First-principles data

Q: What does HISS give for Mg replacing Ga, with added H, close to the interface of the a-SiO₂/a-InGaZnO₄ heterostructure, model no. 2 (3.9 Å from interface 1 on the amorphous InGaZnO₄ side) (remark: one site in one model; a metastable level in HSE06; the glass itself may hold the carrier; the same calculation in HSE06 missed its lab check)?
A: The (+1/0) charge transition level above the VBM of amorphous InGaZnO₄ is 0.94 eV.